Simulation summary

Crystal, Space group, Theory, Result
Nb₅VRu₆, "Immm, no. 71", r2SCAN, elastic shear modulus 87.7 GPa; tensile modulus 235 GPa; Poisson's ratio 0.34; mass per unit volume 10.1 g/cm³; bulk modulus under hydrostatic loading 250 GPa; elastic anisotropy (universal index) 0.16
Rb3AlF7, P4/mbm, HSE06, calculated Eg (one spin channel) 9.23 eV
Pd₄Te₃Br₄, "P-1, no. 2", r2SCAN+rVV10, average Bader volume of Pd 18.9 Å3; average Bader volume of Te 30.6 Å3; average Bader volume of Br 32.1 Å3
LaY₂Pt₉, "R-3m, no. 166", r2SCAN, Vzz(La) 15.9 ×10²¹ V/m²; asymmetry parameter of the electric field gradient at La 0.00; magnitude of the La quadrupole coupling constant 79.4 MHz; highest La NQR frequency 17.0 MHz; Vzz(Y) 1.41 ×10²¹ V/m²; asymmetry parameter of the electric field gradient at Y 0.00
Ca₂Pd₄GaGe₃, "P-4m2, no. 115", r2SCAN, n(Ge 4s) per atom summed over filled states 1.5; band center ε_4s − EF of occupied Ge states -8.90 eV; n(Ge 4p) per atom summed over filled states 3.1; band center ε_4p − EF of occupied Ge states -3.20 eV
C₂₀H₁₀F₂N₂O₂, "P-1, no. 2", r2SCAN+rVV10, C11 18.1 GPa; C12 11.0 GPa; C13 8.6 GPa; C22 28.7 GPa; C23 16.9 GPa; C33 22.8 GPa
Ta₄Nb₂Mo, "P-1, no. 2", r2SCAN, N_5d(EF) of Ta in states/(eV·Ta atom) 1.01; N_4d(EF) of Nb in states/(eV·Nb atom) 0.92; N_4d(EF) of Mo in states/(eV·Mo atom) 0.61
Hf2Pt2InBi, I-42d, r2SCAN shifted to the HSE06 gap, calculated excess of the optical onset over the energy gap 0.45 eV; optical absorption edge at 10 μm⁻¹ (direct transitions only) 1.60 eV; α_direct at λ = 589 nm 24 per μm; ideal solar cell efficiency for a 0.5 μm thick absorber with direct absorption only 20.2 %
BaMnS₂, "P4/nmm, no. 129", r2SCAN, ΘCW -616 K
CoRuRh2, Pmmm, r2SCAN, E_form 0.07 eV atom⁻¹
Ni₇AlSb₂As₂, "I4/mmm, no. 139", r2SCAN, magnitude of the Sb quadrupole coupling constant 54.4 MHz; highest Sb NQR frequency 16.3 MHz; Vzz(As) -7.88 ×10²¹ V/m²; asymmetry parameter of the electric field gradient at As 0.00; magnitude of the As quadrupole coupling constant 59.3 MHz; highest As NQR frequency 29.6 MHz
C17H17N3, P-1, r2SCAN+rVV10, electron effective mass at 20° from [1−10] 1.7 m_e; electron effective mass at 8° from [011] 2.4 m_e; electron effective mass at 31° from [110] 3.4 m_e
Pb₂HgF₆, "Immm, no. 71", r2SCAN, electron effective mass along [100] 0.91 m_e; electron effective mass along b 1.6 m_e; c-axis electron effective mass 1.6 m_e
CsTl₂MgCl₅, "Immm, no. 71", r2SCAN+rVV10, shortest Mg–Cl distance 2.45 Å; shortest Tl–Cl distance 3.12 Å; shortest Cs–Cl distance 3.62 Å
Ba₅Ag₂Zn, "I4/mcm, no. 140", r2SCAN, magnetic moment at the Zn site 0.26 μB
SrPt₁₂B₆, "R-3m, no. 166", r2SCAN, real relative permittivity (n² − k²) at 633 nm 1.1; imaginary part of the dielectric function at 633 nm 19
LaAg2Ga2, P4/nmm, r2SCAN, average Bader volume of La 23.4 Å3; average Bader volume of Ag 22.4 Å3; average Bader volume of Ga 18.8 Å3
Mg30MnVO32, P4/mmm, r2SCAN+U, magnetization 0.039 T
titanium(II) oxide, "P-62m, no. 189", r2SCAN+U, Vzz(O) -1.28 ×10²¹ V/m²; asymmetry parameter of the electric field gradient at O 0.77; magnitude of the O quadrupole coupling constant 0.792 MHz; highest O NQR frequency 0.218 MHz
V₄OF₁₁, "P1, no. 1", r2SCAN+U, spin splitting between the valence band edges 3.01 eV; E_CBM(opposite spin) − E_CBM 1.12 eV
CaRuO₄F, "C2/m, no. 12", r2SCAN, mean atomic volume 16.7 Å³/atom
RbKSiOSeS, P-1, r2SCAN+rVV10, splitting of the top two valence bands 0.12 eV
Ag₆InBi, "Pmm2, no. 25", r2SCAN, density of states at the Fermi level 0.27 per eV per atom
Cs₂CeMg₃Cl₁₂, "R-3m, no. 166", HSE06, calculated band gap Eg 2.25 eV
CuAu₆Al₂, "Fmmm, no. 69", r2SCAN, mean atoms-in-molecules (AIM) charge on Cu 0.33 e; mean atoms-in-molecules (AIM) charge on Au -0.73 e; mean atoms-in-molecules (AIM) charge on Al 2.03 e
hafnium titanate, "P1, no. 1", r2SCAN shifted to the HSE06 gap, optical absorption edge at 1 μm⁻¹ (direct transitions only) 4.69 eV; calculated excess of the optical onset over the energy gap 0.06 eV; optical absorption edge at 10 μm⁻¹ (direct transitions only) 5.03 eV; α_direct at λ = 589 nm 0.00 per μm; ideal solar cell efficiency for a 0.5 μm thick absorber with direct absorption only 0.0 %
dirhodium trioxide, "Pbcn, no. 60", r2SCAN, electron effective mass mn* (density of states) 2.5 m_e; effective conduction band density of states (300 K) 1e+20 cm⁻³; energy distance from the lowest conduction band to the next 0.00 eV; effective mass (holes) 3.1 m_e; density of states effective mass of holes 4.3 m_e; Nv at 300 K 2.2e+20 cm⁻³
BaMg₅Pd₂, "Immm, no. 71", r2SCAN, magnitude of the Pd quadrupole coupling constant 48.8 MHz; highest Pd NQR frequency 14.0 MHz
CsPu2Cl5, Immm, r2SCAN+rVV10 shifted to the HSE06 gap, calculated excess of the optical onset over the energy gap 0.10 eV; optical absorption edge at 10 μm⁻¹ (direct transitions only) 1.34 eV; α_direct at λ = 589 nm 21 per μm; ideal solar cell efficiency for a 0.5 μm thick absorber with direct absorption only 29.5 %
MgZrIrPd, "F-43m, no. 216", r2SCAN, reflectance (λ = 450 nm) 40 %; reflectance (λ = 550 nm) 39 %; reflectance (λ = 633 nm) 48 %; reflectance (λ = 650 nm) 51 %
BaRh₂Ga, "R-3m, no. 166", r2SCAN, unscreened Drude plasma frequency ħω_p 3.82 eV; smallest principal value of unscreened ħω_p 1.69 eV; lowest plasmon frequency 10.17 eV; αs (opaque sample) 48 %; visible light transmittance of a 10 nm film 34 %; spectral width of the hyperbolic regime 0.16 eV
Zr₇In₃, "C2/m, no. 12", r2SCAN, average Bader volume of Zr 20.1 Å3; average Bader volume of In 27.7 Å3